Computed values

Task: estimate the MACE-MPA-0 (machine-learned potential) result for Hf2ZrCo4Si4 (space group Immm, orthorhombic).
Answer: aggregate shear-wave velocity VS 3.627 km/s and ΘD (elastic) 496.9 K

Task: estimate the MACE-MPA-0 (machine-learned potential) result for Bi3Sb3Te8 (space group C2/m).
Answer: aggregate shear-wave velocity VS 1.601 km/s and ΘD (elastic) 161.7 K

Q: What does PET-MAD-S 1.6 (machine-learned potential) give for ordered Ta8Al0.5Ga0.5 (space group C2/m, monoclinic)?
A: The aggregate shear-wave velocity VS is 1.547 km/s and the ΘD (elastic) is 199.6 K.

Task: estimate the GGA-PBEsol result for Ca2SiGeO6 (space group Fm-3m).
Answer: aggregate shear-wave velocity VS 5.483 km/s and ΘD (elastic) 846.0 K

Task: estimate the r²SCAN result for MgCdZn4S2Se4 (space group P1).
Answer: aggregate shear-wave velocity VS 2.341 km/s and ΘD (elastic) 274.2 K

Task: estimate the SevenNet-l3i5+D3(BJ) (machine-learned potential) result for Ca4BiSb3Se8F4 (space group I4mm, tetragonal).
Answer: aggregate shear-wave velocity VS 1.914 km/s and ΘD (elastic) 226.9 K

Task: estimate the PET-OMat-S (machine-learned potential) result for Ba2SiTeS3 (space group Cc, monoclinic).
Answer: aggregate shear-wave velocity VS 1.862 km/s and ΘD (elastic) 196.1 K

Q: What does GGA-PBEsol give for NaCa3Bi2H (space group Immm, orthorhombic)?
A: The aggregate shear-wave velocity VS is 2.293 km/s and the ΘD (elastic) is 254.6 K.

Task: estimate the GGA-PBEsol result for ordered Ta0.75Nb0.25B (space group Pm-3m, cubic).
Answer: aggregate shear-wave velocity VS 3.814 km/s and ΘD (elastic) 551.1 K

Q: What does SevenNet-0 (machine-learned potential) give for TiPtAu7 (space group Imm2, orthorhombic) (remark: doubtful: it relaxed to a cell whose proportions differ from the given one's by over 8%)?
A: The aggregate shear-wave velocity VS is 0.962 km/s and the ΘD (elastic) is 125.7 K.

Q: What does MACE-MPA-0 (machine-learned potential) give for Hf5ZrVSb2 (space group Amm2)?
A: The aggregate shear-wave velocity VS is 2.037 km/s and the ΘD (elastic) is 244.8 K.

Task: estimate the GGA-PBEsol result for ordered Rb0.4Na0.6Br (space group C2/m, monoclinic).
Answer: aggregate shear-wave velocity VS 1.599 km/s and ΘD (elastic) 167.3 K